Calculations on an As-for-Se substitution (As(Se)) (site 2 of 7) in Ga₄GeSe₇ (space group Pc, monoclinic) (1/28 substitution) with r2SCAN+D3(BJ) yield a net magnetic moment of the simulation cell (spin only) of 1 Bohr magnetons and a highest spin magnetic moment among all atomic sites of 0.365 Bohr magnetons.
Calculations on a Cl-for-O substitution (Cl(O)) (site 1 of 3) in INaO₆Pb₂ (space group P2₁/c, monoclinic) (1/24 substitution) with r²SCAN yield a net magnetic moment of the simulation cell (spin only) of 1 Bohr magnetons and a highest spin magnetic moment among all atomic sites of 0.167 Bohr magnetons.
Calculations on a neutral P vacancy (site 2 of 2) in Al4NP2As (space group Pmm2) (32-atom cell) with HLE17 yield a net magnetic moment of the simulation cell (spin only) of 1 Bohr magnetons and a highest spin magnetic moment among all atomic sites of 0.048 Bohr magnetons.
With r²SCAN, we obtain for a P-for-S substitution (P(S)) (site 1 of 3) in ordered Mg₀.₅Zn₀.₅S₀.₇₅Se₀.₂₅ (space group Pm, monoclinic) (1/12 substitution) a net magnetic moment of the simulation cell (spin only) of 1 Bohr magnetons and a highest spin magnetic moment among all atomic sites of 0.373 Bohr magnetons.
With PBEsol, we obtain for a neutral Cl vacancy in KNiIrCl6 (space group P312) (27-atom cell) a net magnetic moment of the simulation cell (spin only) of 5 Bohr magnetons and a highest spin magnetic moment among all atomic sites of 1.399 Bohr magnetons.
Calculations on neutral interstitial In (Inᵢ) in Al₃GaIn₃N₇ (space group R3m, rhombohedral) (simulation box of 42 atoms) with r2SCAN+rVV10 (remark: doubtful) yield a net magnetic moment of the simulation cell (spin only) of 0.250 Bohr magnetons and a highest spin magnetic moment among all atomic sites of 0.026 Bohr magnetons.
With DD-PBE0, we obtain for neutral interstitial Zr (Zrᵢ) in Ba₃O₉Ti₂Zr (space group Amm2, orthorhombic) (simulation box of 30 atoms) (remark: doubtful) a net magnetic moment of the simulation cell (spin only) of 0.500 Bohr magnetons and a highest spin magnetic moment among all atomic sites of 0.136 Bohr magnetons.
With r2SCAN+rVV10, we obtain for Ni substituting for V in MgV2O4 (space group I41/amd) (1 in 8) (remark: doubtful: the smearing may have much effect on the result) a net magnetic moment of the simulation cell (spin only) of 0.473 Bohr magnetons.
With r²SCAN, we obtain for a neutral Sb vacancy (V(Sb)) in AcHLiSb (space group P3m1, trigonal) (simulation box of 32 atoms) a net magnetic moment of the simulation cell (spin only) of 1 Bohr magnetons and a highest spin magnetic moment among all atomic sites of 0.024 Bohr magnetons.
Calculations on a Ni-for-Cu substitution (Ni(Cu)) in 3R β-CCuNS (1/8 substitution) with r²SCAN yield a net magnetic moment of the simulation cell (spin only) of 0.997 Bohr magnetons and a highest spin magnetic moment among all atomic sites of 0.722 Bohr magnetons.
Calculations on a Mo-for-Si substitution (Mo(Si)) in CdI2-type silicon(IV) sulfide (space group P3̄m1, trigonal) (1/9 substitution) with r2SCAN+rVV10 yield a net magnetic moment of the simulation cell (spin only) of 2 Bohr magnetons and a highest spin magnetic moment among all atomic sites of 1.381 Bohr magnetons.
Calculations on a neutral Pd vacancy (V(Pd)) (site 2 of 5) in Au₃MnPd₁₂ (space group P4/mmm, tetragonal) (simulation box of 32 atoms) with r2SCAN+rVV10 (remark: doubtful) yield a net magnetic moment of the simulation cell (spin only) of 12.57 Bohr magnetons.